Simulation summary

1. TiHfS6, atomically thin sheet: hybrid DFT (HSE06) (remark: doubtful: it includes the strain energy of another functional's geometry) mixing energy relative to isostructural HfS3 and TiS3 sheets 11.84 meV/atom